According to PBEsol + defect scattering theory, interstitial C next to a vacancy of Ca in CaSi in Cmcm (in a hole beside the vacant site) (remark: not checked against measurements) has an isotropic average of the dilute-limit defect resistivity per at.% of 67.3 μΩ cm per at.%. At the PBEsol ΔSCF on HSE06 geometries level, an N atom (bonded to 1 Al at 1.91 Å and 3 Ga at 1.94 to 1.96 Å; 3.2 Å from the defect's centre; 4.1 Å into the Al0.25Ga0.75N from the interface at the N face (000-1) of GaN) at an N vacancy (charge +1; 4.1 Å into the Al0.25Ga0.75N from the interface at the N face (000-1) of GaN) in a stack of epitaxial Al0.25Ga0.75N constrained to the in-plane lattice of its GaN(0001) substrate (remark: atoms' shifts narrowly missed their lab check; one small model of the interface; the alloy is an ordered stand-in) shows a N 1s binding energy shift with respect to the same atom without the defect of 0.35 eV, a N 1s ΔBE, initial-state part (with defect minus without, same atom) of 0.45 eV and a contribution of final-state screening to the nitrogen 1s XPS shift compared with the same atom without the defect of -0.10 eV. At the HSE06 ΔSCF on r²SCAN+rVV10 geometries level, an N atom (in C12H33HfN4; bonded to 2 C and Hf; one of 3 alike) of reacted Hf(NEtMe)4 (turned into C12H33HfN4 (with H from the slab, on O)) on amorphous HfO2 surface with OH at an areal density of 6.7 nm⁻² (at a coverage of 0.42/nm²) (remark: not checked against measurements; one small patch, and a learned potential made the glass; other products may be lower) shows a N 1s core-level shift relative to N bonded to 2 C and one Hf in gas-phase Hf(NEtMe)4 of -1.23 eV. According to LAK on r²SCAN geometries, an O atom (bonded to 2 Ga and 1 Zn; 3.57 Å from the defect) at an O vacancy (charge +2; the missing O was bonded to 1 In, 2 Ga and 1 Zn; nearest metals Ga at 1.9 Å, Zn at 2.2 Å, In at 2.3 Å, Ga at 2.4 Å and Ga at 3.5 Å) in amorphous mixed oxide of indium, gallium and zinc in the atomic proportions 1:4:1 (remark: such values missed their lab check; a learned potential made the glass; includes a lasting rearrangement of the glass) has a C_Q(¹⁷O) of 3.63 MHz. According to DD-RSH-CAM, an Au substitutional on Al in ordered In0.5Al0.5P in P-4m2 (remark: this charge state isn't settled) has a shortest Au–P separation, defect charge -2 of 2.46 angstrom and an Au dopant offset from the lattice site at q = -2 of 0.02 angstrom. At the RPBE on r²SCAN+rVV10 geometries level, t-HfO2(100) (space group P42/nmc) between Ta-terminated TaN(111) electrodes in short circuit (thickness 8 cation planes, lattice fixed to that of the polar phase, pseudocubic notation, in-plane fourfold axis along the long axis of the polar phase, rocksalt TaN electrodes matched to the film, abrupt single-domain) (remark: not checked against measurements; an electrode reconstructed; an electrode reconstructed in the reference capacitor) shows an E − E_polar for the same capacitor stack of 112 meV per formula unit and a part of the energy relative to the polar capacitor that comes from the two interfaces and the field of 0.27 J/m². According to r²SCAN+rVV10 on r²SCAN geometries, cleavage on the (11-20) plane of Bi in R-3m (A7, stepped fracture path, surface cell a = 7.85 Å, b = 8.69 Å, γ = 108°) (remark: not checked against measurements; may depend on the slab's thickness) has an ideal work of separation to form two relaxed surfaces in the most favorable configuration found with r2SCAN of 1.144 J/m². According to a mean-field microkinetic model on r²SCAN+rVV10//rev-vdW-DF2 (worse than guessing on published processes), thermal ALD of W on W(110) using WOF4 and CO (doses: 10 Pa for 2 s then 100 Pa for 10 s, with 5 s purges) (remark: this model missed its lab check; saturation is unsure, as dense layers rebuild the surface; no growth of W, with solid C favoured; that may be false, as this functional puts deposition too far uphill; the outcome rests on a by-product's vapour pressure, which is very unsure) has a net W growth per cycle at 200 °C of 0.00 atoms/nm². At the HSE06 level, a defect pair of Li in an interstitial position and a Be substitutional on Ga in ZB GaAs (ground-state structure at each charge state q) shows a relaxation volume of the defect with charge 0 of -6.4 Å³, a formation energy sensitivity to equibiaxial tensile strain in the (001) plane for the defect with charge 0, ∂E_form/∂ε of 33 meV/%, a dE_f/dε for uniaxial stress ∥ [110] (ε > 0 in tension, q = 0, min. over orientations) of 13 meV/% and a strain derivative of the defect formation energy for uniaxial stress along [110] (tensile strain positive), charge state 0, maximum over defect orientations of 19 meV/%. According to harmonic transition-state theory on r²SCAN+rVV10//rev-vdW-DF2, SiH3N(CH3)2* → N(CH3)2* + SiH3* on the Co/Si-terminated CoSi(100) surface with 0.6 iPr-dad nm⁻² preadsorbed (1.56 nm² cell, iPr-dad: 1,4-diisopropyl-1,4-diazabutadiene) (remark: the same calculation in rev-vdW-DF2 missed its lab check on clean surfaces' barriers; the energy of spin polarization is rev-vdW-DF2's; only an estimate, as no saddle converged; the slab's lower magnetic state isn't used; may be too fast, as any rise to the separated fragments isn't counted) has a base-10 logarithm of the reaction probability per incident gas molecule at 300 °C, if not blocked by the layer of 0.0. According to RPBE//rev-vdW-DF2, dissociation of adsorbed SiH3Cl into SiH3* and Cl* on the Ni/Si-terminated (111) surface of NiSi at an EtCp precoverage of 1.9 nm⁻² (supercell area of 1.54 nm²) has a reverse reaction barrier with respect to separately adsorbed products of 1.62 eV and a transition-state level on the energy profile, with the gas-phase reactant as zero of 0.46 eV. At the r²SCAN level, a C dangling bond (backed by three C) near the SiO2/diamond(111) interface (0.9 Å into the diamond from interface 2) (remark: one site in one model; one charge is only metastable; the same calculation in HSE06 failed its lab check on Si and SiC) shows a transition level above valence band of diamond (+1/0) of -0.41 eV. According to harmonic transition-state theory on r²SCAN+rVV10//rev-vdW-DF2, iodine loss from adsorbed SiH2I2 (SiH2I2* → SiH2I* + I*) on the Si-terminated C54-TiSi2(111) slab carrying 10.3 preadsorbed CH3/nm² (supercell area of 1.36 nm²) (remark: the same calculation in rev-vdW-DF2 missed its lab check on clean surfaces' barriers; the surface itself rearranges; the layer rearranges into a lower form than its reference; the layer has a lower arrangement that the search missed; counts from the reactant's rearranged layer; may include a further rebuilding of the surface; the barrier may be too low, as DFT didn't follow the whole path) has a lg(k_fwd/s⁻¹) at 200 °C of -4.6, a lg(k_fwd/s⁻¹) at 300 °C of -1.4 and a lg(k_fwd/s⁻¹) at 400 °C of 0.9. At the RPBE//rev-vdW-DF2 level, the reaction ScBr3(g) + 5/2 SiH3Cl(g) → ScSi(s) + 3/2 SiBr2(g) + 5/2 H2(g) + 5/2 HCl(g), per ScBr3 consumed (remark: this method missed its lab check, putting depositions too far uphill) shows a reaction energy from total electronic energies of 4.35 eV, a reaction free energy ΔG(T = 200 °C, pi = 1 bar for each gas) of 2.59 eV, a reaction free energy ΔG(T = 300 °C, pi = 1 bar for each gas) of 2.26 eV and a reaction free energy ΔG(T = 400 °C, pi = 1 bar for each gas) of 1.92 eV. At the RPBE//rev-vdW-DF2 level, the dissociation of SiH2N(C(CH3)(NCH3))(CH3)* into Me-amd* and SiH2* on Co/Si-terminated CoSi2(110) (Me-amd: N,N'-dimethylacetamidinate) (remark: not checked against measurements) shows an energy change of the surface reaction, each species adsorbed on its own of -0.48 eV. At the r²SCAN ΔSCF level, an In atom (with a share of the trapped electrons; neighbours O at 2.06, 2.13, 2.19 and 2.29 Å; nearest metal In at 2.93 Å; 2.93 Å from the defect) at interstitial H (charge -1; as a hydroxyl; nearest metals In at 2.4 Å, In at 2.6 Å, In at 2.6 Å, In at 2.9 Å and In at 2.9 Å) in In2O3 in the amorphous phase (remark: not checked against measurements; a learned potential made the glass; it may ionize in a larger cell; metals trap two of the electrons, and in HSE06 such forms are almost never as stable as charge +1; includes a lasting rearrangement of the glass; without the cell's charged background, about 0.2 eV higher per unit of positive charge) shows an In 3d binding energy relative to the average for indium in the defect-free film of -0.27 eV. At the r²SCAN+rVV10 level, the band of the less bonded N-H stretch of hydrogen-bonded NH2 bonded to Hf and Si (one mode per cell) at the reacting site before the step N-HfCl2(NH2)* + NH3 → N-HfCl(NH2)2* + HCl (earlier: HfCl4 binds at N-H and loses Cl as HCl, then NH3 replaces the grafted group's Cl with NH2, releasing HCl) on β-Si3N4(0001) covered with NH2 (6.0 nm⁻²) and NH (6.0 nm⁻²) (1.5 nm² surface cell) (remark: such values missed their lab check in r2SCAN+rVV10) shows a harm. freq. of 3514 cm⁻¹ and a harmonic wavenumber ν̃ of the deuterated analogue (D instead of H) of 2578 cm⁻¹. According to rev-vdW-DF2, atomic I adsorbed on Al/Cu-terminated θ-CuAl2(101) (remark: this method missed its lab check) has an Ead (negative = bound) of -2.86 eV and an E_form using HI gas and H2 gas as references of -1.73 eV. At the HSE06 ΔSCF on r²SCAN+rVV10 geometries level, an N atom (bonded to 3 C, and to Zr of the surface) of intact adsorbed NEt3 on surface-hydroxylated m-ZrO2(-111) (4.5 OH_br/nm²) (at a coverage of 0.75/nm²) (remark: its lab check passed, but had no case like this) shows a N 1s core-level binding energy (CLBE, from the surface's pre-adsorption vacuum level, aligned to one measured peak) of 404.08 eV. According to RPBE on r²SCAN geometries, a Hf substitutional on Si in RhSi in Pnma (remark: not checked against measurements) has a dissolution energy of Hf with elemental bulk Hf and Si as reference states of 1.23 eV. At the r²SCAN ΔSCF level, a phosphorus–gallium divacancy in zincblende GaP (charge -2, atom: Ga with 4 P at 2.31 to 2.39 Å, 3.8 Å from the defect) (remark: such values missed their lab check, which had only other elements; one k-point can split like atoms by about 0.3 eV) shows an EB(Ga 2p) − EB(Ga 2p, perfect crystal) of -0.85 eV, an initial-state contribution to the Ga 2p core-level shift relative to the perfect crystal of -0.83 eV and a final-state relaxation contribution to the Ga 2p BE shift from the perfect-lattice value of -0.02 eV. At the HSE06 level, a Na substitutional on Ga in β-Ga2O3 (on Ga bonded to 6 O at 2.00 Å on average, magnetization 1 μB per cell at charge +1 and 0 μB per cell at charge 0) (remark: the carrier changes its orbital on the way; the host also self-traps holes; from an extrapolated curve; such barriers missed their lab check, and real ones can be far lower) shows a classical hole capture barrier at charge 0 from the configuration coordinate diagram of 0.01 eV. According to PBEsol, the band of the Ga-O stretch of OH bonded to Ga (one mode per cell) at the reacting site after the step Ga-O-H* + HfCl4 → Ga-O-HfCl3* + HCl (earlier: GaMe3 binds at O-H and loses Me as CH4, then H2O replaces the grafted group's Me with OH, releasing CH4 (twice)) on alpha-cristobalite SiO2 (101) surface carrying 4.9 × 10¹⁴ single silanols/cm² (1.6 nm² surface cell) (remark: not checked against measurements; another conformer than in r2SCAN+rVV10; the product may have lower forms; less sure, as it couples to atoms that were held; rough, from few k-points) has an IR intensity per cell summed over both in-plane directions of 390 km/mol. At the RPBE//rev-vdW-DF2 level, cyclo[C(CH2O)CHCHCHCH]* + O* → cyclo[C(CHO)CHCHCHCH]* + OH* on Rh(100) shows an activation energy Ea (reference: reactants adsorbed separately) of 1.15 eV.